Simulation summary

With BEEF-vdW, we obtain for tetragonal Nb₅Ge₃ a cell volume per atom of 16.9 Å³/atom.